First-principles data

TASK run on KBC (space group P63/mmc) finished: CBM effective mass = 0.34 mₑ
r²SCAN run on Ba2SiS2Se2 (space group P21/m) (remark: doubtful) finished: CBM effective mass = 1.27 mₑ
optB86b-vdW run on AgCuCo2O4 (space group P-6m2) finished: CBM effective mass = 0.61 mₑ
r²SCAN run on Cs2K2Cd4AsP3 (space group Cm) finished: CBM effective mass = 0.07 mₑ
vdW-DF2 run on KGaC2O6 (space group R-3) finished: CBM effective mass = 1.00 mₑ
GGA-PBEsol run on In4GeO8 (space group C2/m) finished: CBM effective mass = 0.21 mₑ
GGA-PBEsol run on Ac4SeS3Cl4 (space group P-43m) finished: CBM effective mass = 0.63 mₑ
r2SCAN+D4 run on TlGa3O4Cl4 (space group Fmm2) finished: CBM effective mass = 0.38 mₑ
HISS run on Ba2SrCa3As6 (space group R32) finished: CBM effective mass = 0.21 mₑ
r²SCAN run on KRbAgRhF6 (space group F-43m) finished: CBM effective mass = 1.00 mₑ
LDA run on AsS5F (space group P1) finished: CBM effective mass = 0.74 mₑ
rVV10 run on Pd2SiGeS8 (space group P-1) (remark: doubtful) finished: CBM effective mass = 0.46 mₑ
GGA-PBEsol run on BaSrZnAs2 (space group Cmc21) finished: CBM effective mass = 0.12 mₑ
PBEsol+SOC run on BaZn2P2 (space group P-3m1) finished: CBM effective mass = 0.34 mₑ
LDA run on Sc2CF2 (space group R-3m) finished: CBM effective mass = 0.65 mₑ
TASK run on BaSrZn4O6 (space group C2/m) finished: CBM effective mass = 0.35 mₑ
r²SCAN run on Ga2SiTe (space group I-42d) (remark: doubtful) finished: CBM effective mass = 0.17 mₑ
GGA-PBEsol run on MgCuInTe3 (space group Cm) finished: CBM effective mass = 0.07 mₑ
GGA-PBEsol run on PbSr3S4 (space group P4/mmm) finished: CBM effective mass = 0.20 mₑ
HSE run on dicopper tin trisulfide (Cu2SnS3) (space group Cmc21) finished: CBM effective mass = 0.15 mₑ
MGGAC run on Na2AuH5 (space group I4mm) finished: CBM effective mass = 0.47 mₑ
GGA-PBEsol run on Cs2SbOF5 (space group I4mm) finished: CBM effective mass = 0.81 mₑ
AM05 run on Ca3BSbO3 (space group P63/mmc) finished: CBM effective mass = 0.72 mₑ
r²SCAN run on Sr3InPO3 (space group P63/mmc) finished: CBM effective mass = 0.17 mₑ